[TM] tetragonal Hf3TiC2N2 (P4/mmm), N_C^{×} (next to 6 Hf), relative to the pure elements, supercell of 32 atoms (remark: doubtful: it includes the strain energy of another functional's geometry): defect formation energy = -1.66 eV
[r²SCAN] cubic LaYMn2Al6 (Fm-3m): volume = 19.0 Å³/atom
[PET-OMat-S+D3(BJ) (machine-learned potential)] Cs2MoOBr5 (I4mm), (100) surface, 11.2 Å film: surface energy = 0.16 J/m2
[r²SCAN] tetragonal Ba2PdAg3Sb4 (P-4m2), Cd_Ag (4-fold site), 1/12 substitution: substitution energy = -0.15 eV
[HSE] trigonal SrPb2Te3 (P-3m1), (11-20) surface, film 6.9 angstroms in thickness: ionization energy = 4.49 eV
[r²SCAN] ScTi3In3 (P63/m), (10-11) surface, 7.8 Å film: mean distance to the nearest neighbour = 2.761 Å, distance between the film's outermost nuclei = 7.010 Å, shortest distance between two atoms = 2.557 Å
[HSE] monoclinic Ga4N3As (Pm), V_Ga^{×} (site 2 of 4), relative to the pure elements, supercell of 32 atoms (remark: doubtful: it includes the strain energy of another functional's geometry): defect formation energy = 3.00 eV
[HSE] MnC2O6 (R-3), sheet, 4 layers: ionization energy = 8.98 eV
[MACE-MPA-0 (machine-learned potential)] Cd2SeTe (Pmc21): volume = 33.3 Å³/atom
[BLYP] orthorhombic LaRhNiAl2 (Cmme), Ir_Rh, 1/6 substitution (remark: doubtful: it includes the strain energy of another functional's geometry): substitution energy = -0.06 eV
[DFT-LDA] tetragonal Cs2IrClBr5 (I4mm), Cl_Br^{×} (site 2 of 2), 36-atom simulation cell: density of states within about 0.4 eV of the Fermi level = 0.779 states/eV per atom, spin polarisation near the Fermi level = -20.72 %, net spin moment of the cell = 3.83 μB, largest spin moment on one atom = 0.524 μB
[GGA-PBEsol] rhombohedral SrCoGe2 (R-3m), (11-20) surface, film 6.0 angstroms in thickness: work function = 3.58 eV